At the r2SCAN on r2SCAN+rVV10 geometries level, one NO molecule in amorphous Si40C44H60 (SiC:H, [H] = 42 at.%) (one cell's bottleneck, 9 Si/9 C ring, center 1.84 Å from nearest undisplaced glass atom, min. contact N–H 1.84 Å) (remark: not checked against measurements; the glass is a bond-switching model; the search can miss sites where the gas takes an electron or reacts; for the intact gas, which may also react with the glass) shows a permeation barrier (highest point on the lowest-barrier path through the glass, relative to the free gas) of 1.59 eV and a percolation barrier for diffusion through the glass, measured from the deepest site of 1.72 eV.

According to transition-state theory on r2SCAN+rVV10, the reaction Si-O + H2 → Si-H + H-O of one molecule with one Si-O bond in amorphous phase of SiO2 (single 1.65 Å bond picked for low TS energy, attacked Si 4-fold coordinated by O, leaving O 2-fold coordinated by Si, bond angle at that O 157°) (remark: not checked against measurements; a learned potential made the glass; no tunnelling or back reaction) has a log10 prefactor (s⁻¹, incl. ZPE term, 900 °C) of 11.4.

At the r2SCAN-D4//ωB97X-D3(BJ) level, ion-pair production in the gas phase (e + Co(SiH3)(CO)4 → CO⁺ + Co(SiH3)(CO)3⁻ + e) (remark: not checked against measurements; the double hybrid and the other functionals disagree) shows a 0 K thermochemical limit for the reaction of 13.23 eV.

At the r2SCAN+rVV10 level, a C atom (bonded to 3 H and Si; one of 2 alike) of intact adsorbed SiMe2(NMe2)2 on fluorinated (-111) facet of m-HfO2 (θ_F = 18.3 nm⁻²) (areal coverage of 0.76 per square nanometer) (remark: the surface is metastable, as it has a lower form; a bond of the surface opens) shows a r(C-H) of 1.09 Å, a r(C-Si) of 1.85 Å and a height above the topmost non-hydrogen atom of the adsorbate-free surface of 3.5 Å.

According to PBE0-D3(BJ)/SMD//B3LYP-D4, the scission of the Si-N bond of Si(NH2)2F-NHSiH3 (a Si3N4 model cluster) by H2PO4⁻ in aqueous solution (extra explicit waters: 3, etchant: 1 M, mechanism: associative) (remark: this method missed its lab check; the change with temperature is unreliable; probably overstates the barrier, as another protonated group would leave first; rough, as its top isn't a saddle; ωB97M-V's Si-N barriers are far below those from measured etch rates) has a log10 of the Eyring rate constant per bond (s⁻¹) at 80 °C and 1 M etchant of 5.6 and a log10 of the Eyring rate constant per bond (s⁻¹) at 160 °C and 1 M etchant of 6.8.

According to optB88-vdW//rev-vdW-DF2, cyclo[CH(CH2CH3)CH2CH2CH2CH2CH2](ads) on Ru(10-11) (remark: the same calculation in rev-vdW-DF2 missed its lab check on binding energies) has a harmonic Gibbs free energy of adsorption at 10 Pa and 200 °C of 0.08 eV, a harmonic Gibbs free energy of adsorption at 10 Pa and 300 °C of 0.34 eV and a harmonic Gibbs free energy of adsorption at 10 Pa and 400 °C of 0.59 eV.

At the LAK on r2SCAN geometries level, an O atom (bonded to 1 Ga and 2 Zn; 3.21 Å from the defect) at an O vacancy holding one H (charge -1; as H on metal; the missing O was bonded to 2 In and 1 Ga; nearest metals In at 1.9 Å, Ga at 1.9 Å, In at 2.1 Å, Zn at 3.9 Å and Zn at 3.9 Å) in low-density non-crystalline InGaZnO4 (mass density 5.53 g/cm³) (remark: such values missed their lab check; a learned potential made the glass; metals trap two of the electrons, and in HSE06 such forms are almost never as stable as charge +1) shows a nuclear quadrupole coupling constant C_Q of ¹⁷O of -4.19 MHz.

According to HSE, a Zn–C defect pair (Zn_Si–C_Si) in diamond cubic silicon (space group Fd-3m) (charge 0, spin 1, about C3v symmetry, nucleus: Si with 4 Si at 2.36 to 2.37 Å, 3.85 Å from the atom with the most spin, mean of 3 alike) has a Voronoi spin population of the atom of 0.021 electrons, a PAW-sphere s spin population of the atom of 0.001 electrons and a site-projected net spin of p character (PAW sphere) of 0.010 electrons.

According to transition-state theory on rev-vdW-DF2//r2SCAN+rVV10, the reaction SiMe3(NMe2) → SiMe3* + NMe2* (SiMe3(NMe2) = (dimethylamino)trimethylsilane) on a-Al2O3 with an OH site density of 7.2 sites/nm² (1.11 nm² supercell, gas pressure 10 Pa) (remark: this method missed its lab check on sticking probabilities; one patch of a glass that a learned potential made; the slab has a lower form; with estimated vibrations) has a log10 of the rate constant from the adsorbed state in s⁻¹ at 250 °C of 0.1.

At the rev-vdW-DF2 level, Ta(HCl)NCl4 adsorbed on N-terminated ε-TaN(10-11) (remark: some starts fell apart, so it may be short-lived) shows a net QTAIM charge on the adsorbate of -1.35 e, an adsorption-induced work function change at a coverage of one adsorbate per 1.12 nm² of 0.07 eV and a highest harmonic vibrational frequency of the adsorbate of 2737 cm^-1.

At the RPBE//rev-vdW-DF2 level, the elementary step cyclo-C6* → open-chain C6* over Mo(110) (chain-C6: a chain of bare carbon atoms, ring-C6: a ring of bare carbon atoms) (remark: the saddle has no imaginary mode on a rigid slab; the barrier may be too low, as DFT didn't follow the whole path) shows an activation energy from the adsorbed reactant of 0.75 eV.

According to r2SCAN+rVV10, bis(acetylacetonato)dioxomolybdenum adsorbed on a full inhibitor layer of aniline (bound by aniline → C6H6N* + ½ H2; 2.0 per nm²) on clean W(110) surface (lateral cell area: 1.48 nm²) (remark: not checked against measurements) has an energy of molecular adsorption, with negative values meaning bound of -4.54 eV.

At the r²SCAN level, wurtzite AlN with Sb on 16.7% of the cation sites (stress-free, one quasi-random Al40Sb8N48 cell, single domain) (remark: not checked against measurements) shows an e33 of 0.85 C/m2, an e31 of -0.05 C/m2, an e15 of -0.06 C/m2 and an effective thin-film piezoelectric coefficient e31,f of -0.30 C/m2.

At the r2SCAN+rVV10 level, an MFM capacitor at 0 V (ferroelectric: tetragonal P4mm BaTiO3 (001), both electrodes: Pt (001)) (16 cation planes thick, ending in TiO2 below and BaO above, fcc Pt strained to fit the film, abrupt single-domain model, polarized toward the top interface, reached by spontaneous reversal from the opposite polarity, planes counted from the interface that the polarization points away from) (remark: not checked against measurements) shows an avg. cation Bader charge, cation plane no. 1 of 2.19 e, an avg. cation Bader charge, cation plane no. 2 of 1.57 e, an avg. cation Bader charge, cation plane no. 3 of 2.28 e, an avg. cation Bader charge, cation plane no. 4 of 1.56 e, an avg. cation Bader charge, cation plane no. 5 of 2.28 e and an avg. cation Bader charge, cation plane no. 6 of 1.56 e.